Calculated properties

Within HSEsol, Pd₈Al₁₅Co (space group F-43m) is found to have a density of states within about 0.4 eV of the Fermi energy of 0.338 states/eV per atom, a spin polarisation in the vicinity of the Fermi level of -0.50 % and a highest spin moment of any atom of 2.124 μB.

The neutral point defect V_Pt (next to 8 Pt and 4 Sb) in CrPt₆Sb (space group P4/mmm) (32 atoms per supercell) was studied in r2SCAN+rVV10, where its density of states within about 0.4 eV of the Fermi energy equals 0.838 states/eV per atom, its spin polarisation in the vicinity of the Fermi level equals 44.54 %, its M_tot per cell equals 15.1 μB and its highest spin moment of any atom equals 3.391 μB.

Y₅Sc₃ (space group P4mm) was studied in HSE, where its density of states within about 0.4 eV of the Fermi energy equals 1.457 states/eV per atom.

Within r²SCAN, HfZrMnSi₂ (space group C2/m) is found to have a density of states within about 0.4 eV of the Fermi energy of 0.661 states/eV per atom, a modulus of rigidity (Hill average) of 98.29 GPa, a Young's modulus (Voigt–Reuss–Hill average) of 246.8 GPa, a Poisson's ratio (Hill) of 0.255, a v_L (polycrystal) of 6.146 km s⁻¹ and a v_t (polycrystal) of 3.523 km s⁻¹.

Within GGA-PBEsol, the point defect S_C (site 2 of 2) in Zr₅C₃Sn₂ (space group C2/m) (1 out of 9) is found to have a density of states within about 0.4 eV of the Fermi energy of 0.370 states/eV per atom.

Ca₂TiPt₃Si₄ (space group P-4m2) was studied in BEEF-vdW, where its density of states within about 0.4 eV of the Fermi energy equals 0.487 states/eV per atom.

Within GGA-PBEsol, Fe₅BrO₈ (space group Pmm2) (far configuration) is found to have a density of states within about 0.4 eV of the Fermi energy of 0.794 states/eV per atom, a spin polarisation in the vicinity of the Fermi level of -66.01 %, a M_tot per cell of 29.96 μB and a highest spin moment of any atom of 3.713 μB.

Within HSE, Ba2Sr2Au4As3P (space group C2) is found to have a density of states within about 0.4 eV of the Fermi energy of 0.120 states/eV per atom and a mixing enthalpy with respect to I-4m2 BaSrAu₂P₂ and I-4m2 BaSrAu₂As₂ of 1.820 meV/atom.